Computed values

| compound | space group | system | functional | result |
|---|---|---|---|---|
| Zr₃TaGe₂ | P3̄m1 | - | SG4 | mean atomic volume 18 Å³/atom |
| GeAsSe | Pnna | +4.5% uniaxial strain along [100], other dimensions held | PET-MAD-S 1.6+D3(BJ) (machine-learned potential) | E_strain 10.49 meV atom⁻¹; longitudinal stress in uniaxial tension (+) or compression (−) 2.873 GPa |